Calculated properties

indium-doped wurtzite AlN (16.7% of cation sites), (0001)-oriented film at 0% biaxial strain, single Al40In8N48 special quasirandom structure, lowest unconstrained polarization-switching path found for 48 formula units by DFT-LDA (remark: not checked against measurements) => switching barrier 104.0 meV per formula unit
Pca2₁ ZrO2 with 3.12% Mg on cation sites, compensated by vacancies on 1.56% of O sites, stress-free, single Zr31MgO63 special quasirandom structure, collective polarization reversal through the Pbcm intermediate with oxygen crossing the cation planes by r2SCAN+rVV10 (remark: not checked against measurements) => switching barrier 124.9 meV per formula unit, energy of the reversed state relative to the start, with the dopants left in place 0.0 meV per formula unit, spontaneous polarization (half the charge switched along c) 65.6 μC/cm²
Nb,N-codoped polar orthorhombic HfO2 (Pca2₁) with Nb on 3.12% of cation sites and N on 1.56% of anion sites, stress-free, single Hf31NbO63N special quasirandom structure, collective polarization reversal through the Pbcm intermediate with oxygen crossing the cation planes by r2SCAN meta-GGA (remark: not checked against measurements) => switching barrier 175.2 meV per formula unit, energy of the reversed state relative to the start, with the dopants left in place 4.5 meV per formula unit, spontaneous polarization (half the charge switched along c) 69.0 μC/cm²
wurtzite AlN with B on 16.7% of the cation sites, (0001) film at +3% biaxial strain, one quasi-random Al40B8N48 cell, lowest unconstrained path found for polarization reversal in 48 formula units by r2SCAN meta-GGA (remark: not checked against measurements) => switching barrier 69.5 meV per formula unit
Pca2₁ ZrO2 with 6.25% Gd on cation sites, compensated by vacancies on 1.56% of O sites, +1% biaxially strained (001) film, disorder represented by a single Zr30Gd2O63 SQS, concerted polarization flip via Pbcm as the oxygens pass between cations from one side of their plane to the other by HSE06 on r2SCAN+rVV10 geometries (remark: not checked against measurements) => switching barrier 186.4 meV per formula unit
wurtzite GaN with Gd on 16.7% of the cation sites, (0001) film at +2% biaxial strain, one quasi-random Ga40Gd8N48 cell, uniform polarization reversal through the layered hexagonal structure by HSE06 on r2SCAN+rVV10 geometries (remark: not checked against measurements) => switching barrier 382.9 meV per formula unit
lanthanum-doped wurtzite Al0.75Sc0.25N (2.08% of cation sites), 0 GPa, one Al35Sc12LaN48 quasirandom supercell, lowest of the unconstrained ferroelectric switching paths found, 48 formula units by r2SCAN+rVV10 (remark: not checked against measurements) => switching barrier 81.9 meV per formula unit
Ta,N-codoped polar orthorhombic HfO2 (Pca2₁) with Ta on 6.25% of cation sites and N on 3.12% of anion sites, 0 GPa, one Hf30Ta2O62N2 quasirandom supercell, lowest of the unconstrained ferroelectric switching paths found, 32 formula units by HSE06 on r2SCAN+rVV10 geometries (remark: not checked against measurements) => switching barrier 71.4 meV per formula unit
polar orthorhombic (Pca21) ZrO2, (001) film at 0% biaxial strain, uniform polarization reversal with the polar and spacer layers swapping roles by DFT (PBEsol) (remark: not checked against measurements) => switching barrier 43.7 meV per formula unit, spontaneous polarization (half the charge switched along c) 54.5 μC/cm²
Ce-substituted Pca2₁ HfO2, 6.25% of cation sites, (001) film with εxx = εyy = -2% in the film plane, one Hf30Ce2O64 SQS supercell, all polar units switched together via the tetragonal phase by HSE06 on r2SCAN+rVV10 geometries (remark: not checked against measurements) => switching barrier 67.1 meV per formula unit
boron-doped wurtzite GaN (16.7% of cation sites), (0001) film with εxx = εyy = -1% in the film plane, one Ga40B8N48 SQS supercell, all dipoles reversed together via the layered hexagonal structure by DFT (PBEsol) (remark: not checked against measurements) => switching barrier 431.9 meV per formula unit, energy of the reversed state relative to the start, with the dopants left in place 4.0 meV per formula unit
Pca2₁ ZrO2 with 6.25% Er on cation sites, compensated by vacancies on 1.56% of O sites, stress-free, single Zr30Er2O63 special quasirandom structure, collective polarization reversal through the Pbcm intermediate with oxygen crossing the cation planes by r2SCAN meta-GGA (remark: not checked against measurements) => switching barrier 145.1 meV per formula unit, energy of the reversed state relative to the start, with the dopants left in place 2.4 meV per formula unit, spontaneous polarization (half the charge switched along c) 67.7 μC/cm²
polar orthorhombic (Pca21) ZrO2 with Al on 6.25% of the cation sites and compensating vacancies on 1.56% of the O sites, stress-free, one quasi-random Zr30Al2O63 cell, uniform polarization reversal with oxygen crossing the cation planes, through Pbcm by HSE06 on r2SCAN+rVV10 geometries (remark: not checked against measurements) => switching barrier 158.0 meV per formula unit
magnesium-doped wurtzite ZnO (16.7% of cation sites), (0001)-oriented film at +3% biaxial strain, single Zn40Mg8O48 special quasirandom structure, lowest unconstrained polarization-switching path found for 48 formula units by r2SCAN+rVV10 (remark: not checked against measurements) => switching barrier 48.4 meV per formula unit
scandium-doped wurtzite AlN (8.33% of cation sites), 0 GPa, one Al44Sc4N48 quasirandom supercell, lowest of the unconstrained ferroelectric switching paths found, 48 formula units by DFT (PBEsol) (remark: not checked against measurements) => switching barrier 81.0 meV per formula unit
boron-doped wurtzite Ga0.75Sc0.25N (16.7% of cation sites), σ = 0, Ga28Sc12B8N48 SQS (one configuration), homogeneous P reversal, wurtzite → h-BN-like → inverted wurtzite by r2SCAN+rVV10 (remark: not checked against measurements) => switching barrier 236.1 meV per formula unit, energy of the reversed state relative to the start, with the dopants left in place -15.1 meV per formula unit
polar Pca2₁ orthorhombic HfO2, (111) thin film, -1% biaxial misfit strain, collective polarization reversal with the roles of the polar and spacer layers interchanged by DFT (PBEsol) (remark: not checked against measurements; another path to the same state is lower) => switching barrier 84.5 meV per formula unit
polar orthorhombic (Pca2_1) ZrO2, La on 3.12% of cation sites, Y on 3.12% of cation sites, compensating O vacancies on 1.56% of O sites, stress-free, single Zr30LaYO63 special quasirandom structure, collective polarization reversal through the Pbcm intermediate with oxygen crossing the cation planes by DFT (PBEsol) (remark: not checked against measurements) => switching barrier 127.5 meV per formula unit, energy of the reversed state relative to the start, with the dopants left in place -2.8 meV per formula unit, spontaneous polarization (half the charge switched along c) 65.4 μC/cm²
Zn-Ta co-doped wurtzite AlN with 8.33% Zn and 4.17% Ta on the cation sites, σ = 0, Al42Zn4Ta2N48 SQS (one configuration), homogeneous P reversal, wurtzite → h-BN-like → inverted wurtzite by DFT-LDA (remark: not checked against measurements) => switching barrier 179.0 meV per formula unit, energy of the reversed state relative to the start, with the dopants left in place 1.7 meV per formula unit, spontaneous polarization (half the charge switched along c) 133.4 μC/cm²
boron-doped wurtzite AlN (4.17% of cation sites), (0001) film with εxx = εyy = -3% in the film plane, one Al46B2N48 SQS supercell, all dipoles reversed together via the layered hexagonal structure by DFT-LDA (remark: not checked against measurements) => switching barrier 647.0 meV per formula unit, energy of the reversed state relative to the start, with the dopants left in place 0.0 meV per formula unit
Si-substituted Pca2₁ Hf0.5Zr0.5O2, 6.25% of cation sites, (001) epitaxial film, biaxial strain of -3%, alloy modelled by one Hf15Zr15Si2O64 SQS, spatially uniform switching where the spacer layers turn polar and the polar layers turn into spacers by r2SCAN+rVV10 (remark: not checked against measurements) => switching barrier 70.3 meV per formula unit, energy of the reversed state relative to the start, with the dopants left in place 3.0 meV per formula unit, spontaneous polarization (half the charge switched along c) 56.4 μC/cm²
wurtzite GaN with Sc on 20.8% of the cation sites, stress-free, one quasi-random Ga38Sc10N48 cell, lowest unconstrained path found for polarization reversal in 48 formula units by r2SCAN+rVV10 (remark: not checked against measurements) => switching barrier 98.1 meV per formula unit
wurtzite AlN with Ca on 8.33% of the cation sites and Si on 8.33% of the cation sites, stress-free, one quasi-random Al40Ca4Si4N48 cell, lowest unconstrained path found for polarization reversal in 48 formula units by r2SCAN+rVV10 (remark: not checked against measurements) => switching barrier 79.9 meV per formula unit
Pca2₁ ZrO2 with 3.12% Ca on cation sites, compensated by vacancies on 1.56% of O sites, (001) epitaxial film, biaxial strain of +2%, alloy modelled by one Zr31CaO63 SQS, spatially uniform switching where the spacer layers turn polar and the polar layers turn into spacers by r2SCAN+rVV10 (remark: not checked against measurements; the path passes a structure below both polar states) => switching barrier 17.9 meV per formula unit
Ga,F-codoped polar orthorhombic ZrO2 (Pca2₁) with Ga on 12.5% of cation sites and F on 6.25% of anion sites, stress-free, single Zr28Ga4O60F4 special quasirandom structure, collective polarization reversal through the Pbcm intermediate with oxygen crossing the cation planes by r2SCAN+rVV10 (remark: not checked against measurements) => switching barrier 133.1 meV per formula unit, energy of the reversed state relative to the start, with the dopants left in place 15.8 meV per formula unit, spontaneous polarization (half the charge switched along c) 75.8 μC/cm²
gallium-doped wurtzite Al0.67Sc0.33N (8.33% of cation sites), 0 GPa, one Al28Sc16Ga4N48 quasirandom supercell, lowest of the unconstrained ferroelectric switching paths found, 48 formula units by r2SCAN meta-GGA (remark: not checked against measurements) => switching barrier 63.5 meV per formula unit
yttrium-doped wurtzite AlN (16.7% of cation sites), (0001)-oriented film at +2% biaxial strain, single Al40Y8N48 special quasirandom structure, lowest unconstrained polarization-switching path found for 48 formula units by r2SCAN meta-GGA (remark: not checked against measurements) => switching barrier 56.7 meV per formula unit
Zn-Si co-doped wurtzite AlN with 8.33% Zn and 8.33% Si on the cation sites, 0 GPa, one Al40Zn4Si4N48 quasirandom supercell, lowest of the unconstrained ferroelectric switching paths found, 48 formula units by DFT (PBEsol) (remark: not checked against measurements) => switching barrier 86.8 meV per formula unit
oxygen-deficient ferroelectric o-phase HfO2 (Pca2_1), uncompensated, O-site vacancy fraction 3.12%, (001) film at 0% biaxial strain, Hf32O62 cell, uniform polarization reversal with oxygen crossing the cation planes, through Pbcm by r2SCAN meta-GGA (remark: not checked against measurements) => switching barrier 164.8 meV per formula unit, energy of the reversed state relative to the start, with the dopants left in place 0.0 meV per formula unit, spontaneous polarization (half the charge switched along c) 68.3 μC/cm²
Ge-substituted Pca2₁ ZrO2, 6.25% of cation sites, (111) film with εxx = εyy = +1% in the film plane, one Zr30Ge2O64 SQS supercell, all polar units switched together via the tetragonal phase by r2SCAN+rVV10 (remark: not checked against measurements) => switching barrier 20.2 meV per formula unit, energy of the reversed state relative to the start, with the dopants left in place 14.8 meV per formula unit, spontaneous polarization (half the charge switched along c) 40.5 μC/cm², spontaneous polarization (normal to the film) 23.4 μC/cm²
polar Pca2₁ ZrO2 with cation-site fractions of 6.25% Y and 6.25% Ta, (001) film with εxx = εyy = 0% in the film plane, one Zr28Y2Ta2O64 SQS supercell, all polar units switched together via the tetragonal phase by DFT (PBEsol) (remark: not checked against measurements; probably an upper bound) => switching barrier 38.9 meV per formula unit
Sn-doped polar orthorhombic (Pca2_1) Hf0.5Zr0.5O2 with Sn on 6.25% of the cation sites and uncompensated vacancies on 1.56% of the O sites, 0 GPa, one Hf15Zr15Sn2O63 quasirandom supercell, lowest of the unconstrained ferroelectric switching paths found, 32 formula units by DFT (PBEsol) (remark: not checked against measurements; may be too low; the saddle is unconfirmed; a path that begins at a vacancy wasn't tried) => switching barrier 75.8 meV per formula unit